the reaction MoH2(EtCp)2(g) + 14 O2(g) → Mo(s) + 14 CO2(g) + 10 H2(g) by RPBE//rev-vdW-DF2 (remark: this method missed its lab check, putting depositions too far uphill) → electronic reaction energy -53.97 eV, reaction free energy with each gas at 1 bar (200 °C) -60.20 eV, reaction free energy with each gas at 1 bar (300 °C) -61.22 eV, reaction free energy with each gas at 1 bar (400 °C) -62.28 eV
α-SiO₂(0001) (quartz, bare siloxane termination + 7.0 adsorbed HF per nm²), removal of one surface atom as SiF4(g), in-plane supercell area: 1.44 nm2 by r2SCAN+rVV10 (remark: not checked against measurements; a rebuilt layer, which a real surface needn't reach; an upper bound) → removal energy (at the easiest site found, with any ligands taken from the surface) 2.38 eV
hexagonal gallium mononitride, Cr_{Ga} defect, charge 0, spin 3/2, about C1 symmetry, nucleus: Ga with 4 N at 1.94 to 1.95 Å, 3.21 Å from the atom with the most spin by DD-PBE0 on HSE06 geometries → quadrupole coupling eQVzz/h of ⁶⁹Ga -2.13 MHz, net spin on the atom (in its Voronoi cell) 0.013 electrons
monoclinic gallium sesquioxide, Va_{Ga}-Si_{Ga} pair, charge -1, spin 1/2, on the Ga site with 4 O at a mean 1.84 Å and the Ga site with 4 O at a mean 1.84 Å, about Cs symmetry, nucleus: O with 4 Ga at 1.87 to 2.12 Å, 2.56 Å from the atom with the most spin, mean of 2 alike by HSE06 hybrid DFT (remark: this charge is never the stable one) → net p spin on the atom (in its PAW sphere) 0.036 electrons
bare Si(100), with buckled dimers (p(2×2)), C atom (bonded to O and Mo, and to Si of the surface) of intact adsorbed Mo(CO)6, coverage 0.85 per nm² by HSE06 ΔSCF on r2SCAN+rVV10 geometries (remark: its lab check passed, but had no case like this; at best metastable, as a reacted form is lower; less sure, as electrons probably drifted into a level that the hole pulls down) → core-level C 1s binding energy (from the vacuum level of the adsorbate-free surface, calibrated to one measured line) 290.71 eV
Si0.5Ge0.5(100)-(2×1), with one Cl on each dimer atom, one impact of a neutral 50 eV Ar atom, incident along the normal, aimed at a point 0.1 Å from the middle of the widest gap between the top atoms, on a line that passes 1.85 Å from Ge 1.2 Å below the top and 0.23 Å from Ge 2.5 Å below the top, slab at 0 K, depths below the host's highest atom, negative above it by r2SCAN molecular dynamics (remark: one trajectory, not a mean) → distance from the projectile to its nearest atom (at 26.1 fs) 2.66 Å, distance from the projectile to its nearest atom (at 30.4 fs) 2.27 Å, distance from the projectile to its nearest atom (at 41.2 fs) 1.35 Å, distance from the projectile to its nearest atom (at 88.1 fs) 3.04 Å, distance from the projectile to its nearest atom (at 156.6 fs) 3.22 Å, distance from the projectile to its nearest atom (at 201.6 fs) 4.11 Å
bare Ru(0001), C atom (bonded to 2 H, C and Ru) of intact adsorbed RuCpEt(CO)2, coverage 0.99 per nm² by PBEsol ΔSCF on r2SCAN+rVV10 geometries (remark: not checked against measurements; at best metastable, as a reacted form is lower) → core-level C 1s binding-energy shift (relative to C bonded to 2 H, C and Ru in gaseous RuCpEt(CO)2, after adding the adsorbate-free surface's work function) -0.83 eV
a-SiCN:H with 39 at.% H (modeled as Si₃₆N₂₂C₂₈H₅₄), reaction Si-C + H2 → Si-H + H-C of one molecule with one Si-C bond, single typical site, bond length 1.89 Å, target Si coordination: 1 N and 3 C, leaving C coordination: 4 Si, angles to the bond at C: 89°, 104°, 132° by PBE0-D3(BJ) on r2SCAN+rVV10 geometries (remark: barely checked against measurements; the glass is a bond-switching model; probably about 0.2 eV too low, to judge by coupled cluster on molecules) → transition-state energy (relative to the free gas and the empty glass) 3.22 eV, activation barrier (from the molecule's lowest state beside the bond) 3.18 eV
formation of surface-bound Ti(N(CH₃)₂)2 and N(CH₃)₂ fragments from adsorbed Ti(N(CH₃)₂)3 on the (110) face of Al₃Ti terminated by Al atoms by RPBE//rev-vdW-DF2 (remark: the program warned about an electronic state) → activation barrier from the adsorbed reactant 1.17 eV
a-HfO₂ with a surface OH coverage of 6.7 per nm², trimethoxy(propyl)silane adsorbed, 1.19 nm² periodic slab model by r2SCAN+rVV10 (remark: not checked against measurements; one patch of a glass that a learned potential made) → molecular adsorption energy (negative if bound) -1.54 eV
fluorite-type AuGa₂ by RPBE (remark: not checked against measurements) → Fermi surface area summed over both spins 29.2 Å⁻², mean Fermi velocity 11.6 ×10⁵ m/s, density of states at the Fermi level 0.335 states/(eV atom)
ZrN (space group Fm-3m), Ag on N's site by r2SCAN meta-GGA (remark: not checked against measurements) → solution energy (against bulk Ag and N2) 8.36 eV
oxidation of the Si–Ge bond in the SiGe cluster model SiH₂(OH)-Ge(GeH₃)₃ by H₂O₂ in aqueous solution, 1 M etchant, +3 explicit H2O, multi-step oxidation by ωB97M-V/SMD//B3LYP-D4 (remark: this method missed its lab check) → electronic energy of the reactant complex relative to the separated reactants -41.6 kJ/mol, electronic energy of the first transition state relative to the separated reactants (Si-O forms and 2 H transfers) 11.5 kJ/mol, electronic energy of the first intermediate relative to the separated reactants (adduct) 8.5 kJ/mol, electronic energy of the second transition state relative to the separated reactants (2 H transfers) 8.6 kJ/mol, electronic energy of the second intermediate relative to the separated reactants (adduct) -27.4 kJ/mol, electronic energy of the third transition state relative to the separated reactants (Ge-O forms, Si-Ge breaks, O-O breaks and H transfer) 24.7 kJ/mol
O adatom overlayer on Si-terminated TiSi₂(111) (C54 phase), periodic surface cell of 1.36 square nanometres by optB88-vdW//rev-vdW-DF2 (remark: not checked against measurements) → mean formation energy per adsorbate (0.7 per nm², against O2(g)) -3.60 eV
Cl-substituted bixbyite Y₂O₃(111) (initially bare, 6.2 O nm⁻² replaced, 2 Cl for each), reaction O(surface) + Cl2(g) → 2 Cl(surface) + 1/2 O2(g), in-plane supercell area: 1.94 nm2 by r2SCAN+rVV10 (remark: not checked against measurements; a rebuilt layer, which a real surface needn't reach) → mean reaction energy (from zero up to this coverage) -1.70 eV
an antiparallel bilayer of SnS2 in AbC AcB stacking, under a vertical pressure of 2 GPa, sites lettered from the bottom, anions in capitals by r2SCAN+rVV10 (remark: not checked against measurements) → interlayer spacing between the facing atomic planes 2.790 Å, electrostatic potential step (vacuum above minus below) 23.4 mV, interlayer shear mode of rigid layers 26.8 cm-1, interlayer breathing mode of rigid layers 45.8 cm-1, mean electrostatic potential at the upper layer's atoms minus the lower's 23.0 mV, electron transfer from the lower layer to the upper -0.77 ×10¹² cm⁻²
H₂O₂ on unpassivated InP(110), molecular adsorbate, areal density 0.68 nm⁻² by HSE06-D3//r2SCAN+rVV10 (remark: the same calculation in r2SCAN+rVV10 missed its lab check; at best metastable, as a reacted form is lower in r2SCAN+rVV10) → adsorption energy (negative if bound) -0.90 eV
the aqueous half-reaction [Ru(C2H4NO2)(H2O)4]²⁺ + e⁻ ⇌ [Ru(C2H4NO2)(H2O)4]⁺, ligand, in any protonation state: glycinate by PBE0-D3(BJ)/SMD//B3LYP-D4 with 12 explicit outer waters (remark: the method's mean absolute error on like measurements is 0.19 V) → standard reduction potential vs SHE 0.02 V
reaction Co(iPr-amd)2(g) + 2 SiH4(g) → CoSi2(s) + 2 CH3CCH(g) + 4 CH3CN(g) + C2H4(g) + 9 H2(g), iPr-amd: N,N'-diisopropylacetamidinate by ωB97M-V with measured sublimation enthalpies and rev-vdW-DF2's formation energy of the solid (remark: this method missed its lab check) → reaction enthalpy at 298 K 7.49 eV
the gas-phase reaction Ta(CH3O)5 → TaO(CH3O)4 + CH3 by r2SCAN-D4//PBE0-D3(BJ) (remark: not checked against measurements) → reaction enthalpy at 298 K 326.3 kJ/mol
aqueous oxidation of the Si-H bond of Si(SiH3)3-H (a cluster model of silicon) by H2O2 with HF, 3 extra explicit H2O, preassociated etchant at 1 mol/L, concerted oxidation by ωB97M-V/SMD//B3LYP-D4 (remark: this method missed its lab check) → electronic energy of the reactant complex relative to the separated reactants -19.9 kJ/mol, electronic energy of the product complex relative to the separated reactants -431.4 kJ/mol
Er-doped polar orthorhombic ZrO₂ (Pca2₁) with Er on 18.8% of cation sites and charge-compensating vacancies on 4.69% of O sites, 0 GPa, Zr₂₆Er₆O₆₁ quasirandom supercell, single configuration, single domain, 1-axis on the long axis, 3-axis on the polarization vector as defined from cubic fluorite by r2SCAN meta-GGA (remark: not checked against measurements; the polar phase is strongly distorted; a more distorted form of the stress-free polar phase is lower) → piezoelectric constant d33 0.1 pm/V, piezoelectric constant d31 3.7 pm/V, piezoelectric constant d32 -1.8 pm/V, piezoelectric constant d15 5.1 pm/V, piezoelectric constant d24 13.9 pm/V, piezoelectric constant d33,f of a clamped film (along c) 0.30 pm/V
C (space group Fd-3m), interstitial Li, charge -1, no free-carrier scattering, 1e20 defects/cm³ by r2SCAN + T-matrix and Boltzmann transport (remark: this method missed its lab check on dopants that give free carriers) → lattice thermal conductivity at 300 K (free paths limited by boundaries to 20 nm) 61.9 W/(m K), lattice thermal conductivity at 300 K (free paths limited by boundaries to 100 nm) 168 W/(m K), lattice thermal conductivity at 300 K (free paths limited by boundaries to 1000 nm) 386 W/(m K)
a-Al₂O₃ with a surface OH coverage of 7.2 per nm², MoCl5 adsorbed on a full inhibitor layer of hexanethiol (bound by HexSH + OH* → C6H13S* + H2O; 4.5 per nm²), less one molecule per cell,, 1.11 nm² periodic slab model by transition-state theory on rev-vdW-DF2//r2SCAN+rVV10 (remark: not checked against measurements; one patch of a glass that a learned potential made; the slab has a lower form; with estimated vibrations) → Arrhenius activation energy of molecular desorption (400 °C) 0.57 eV, log10 of the rate constant of molecular desorption in s⁻¹ (250 °C) 11.0, log10 of the rate constant of molecular desorption in s⁻¹ (400 °C) 12.3, log10 of the rate constant of molecular desorption in s⁻¹ (550 °C) 13.1